the vapor-phase ligand metathesis of MoOF4 with Al(C2H5)3 giving MoO(C2H5)F3 and Al(C2H5)2F was studied in ωB97X-D3(BJ), where its length of the reacting Mo–F bond in the first reactant equals 1.84 Å, its Mayer bond order of the reacting Mo-F bond in the first reactant equals 0.90, its net charge on the Mo atom in reactant 1 by Hirshfeld partitioning equals 1.13 e, its r(Al-C) for the reacting bond of reactant 2 equals 1.96 Å, its Mayer bond order in reactant 2 of the Al–C bond involved in the reaction equals 1.03 and its Hirshfeld charge of the aluminum atom in the second reactant equals 0.57 e. the gas-phase silylation reaction MoOF4 + SiH2Cl2 → MoO(SiHCl2)F3 + HF was studied in ωB97X-D3(BJ), where its length of the reacting Mo–F bond in the first reactant equals 1.84 Å, its Mayer bond order of the reacting Mo-F bond in the first reactant equals 0.90, its net charge on the Mo atom in reactant 1 by Hirshfeld partitioning equals 1.13 e, its r(H-Si) for the reacting bond of reactant 2 equals 1.47 Å and its Mayer bond order in reactant 2 of the H–Si bond involved in the reaction equals 0.94.